According to r²SCAN, YHfTiIr2 (I-4m2) has a N(EF) with SOC of 0.85 per eV per atom and a cohesive energy including spin-orbit coupling of 6.39 eV/atom.

According to r2SCAN+rVV10, Tl2U3S8 (C2/m) has a N(EF) with SOC of 0.14 per eV per atom.

According to r²SCAN, Ba6RhPtAg2 (P2_1/c) has a N(EF) with SOC of 0.71 per eV per atom.

At the r2SCAN+rVV10 level, VSbTe4 (C2/m) shows a N(EF) with SOC of 0.38 per eV per atom.